| formula | symmetry | case | functional | remark | result |
|---|---|---|---|---|---|
| AuHfN(010) | #59 | 10.1 Å thick | r2SCAN | doubtful | density of states within about 0.2 eV of the Fermi level 0.256 states/eV per atom |
| Si2Se | - | 2D slab | r2SCAN | - | electron affinity 4.7 eV |
| ordered In0.4Al0.6N | #119 | neutral O in an interstitial position, 50-atom cell, μi = μi(pure element) | HSE06 | doubtful: it includes the strain energy of another functional's geometry | formation energy 0.5 eV |
| TiNb3Hf3C7 | #8 | - | HSE12s | - | density of states within about 0.4 eV of the Fermi level 0.203 states/eV per atom |
| ZrTi3V8 | P3m1 | Cr substituting for V (site 1 of 4), 1 in 24 | PBEsol | - | substitution energy -0.3 eV |
| Zn7Ir3 | #2 | substitutional Al on the Zn site (site 4 of 4), site fraction 1/21 | HSE06 | - | density of states within about 0.4 eV of the Fermi level 0.245 states/eV per atom |
| Nb5Ta6 | #12 | neutral Nb on the Ta site (site 1 of 3), 33-atom host supercell | r2SCAN | - | mean outward shift of the defect site's first shell of neighbours -0.009 Å; largest shift of a host atom 0.020 Å |
| Cu2NiCo2(10-11) | #166 | 8.5 Å thick | r2SCAN | - | surface energy 2.3 J/m² |
| ordered GaP0.125As0.875 | #42 | neutral As on the Ga site (site 2 of 4), 32-atom cell, μi = μi(pure element) | optPBE-vdW | doubtful: it includes the strain energy of another functional's geometry | formation energy 2.2 eV |
| TlKTe2 | #140 | substitutional I on the Te site, site fraction 1/16 | PBEsol+D3(BJ) | doubtful: it includes the strain energy of another functional's geometry | substitution energy -1.6 eV |
| Bi3Sb3Se2Te7 | #1 | neutral Bi self-interstitial, 30-atom host supercell | HSE06+D3(BJ) | - | calculated widest gap near the Fermi level 0.468 eV; calculated gap between filled and empty levels 0.000 eV |
| BiSbV2O8 | #82 | - | r2SCAN+rVV10 | - | hole mass (harmonic mean over directions) 1.219 m_e |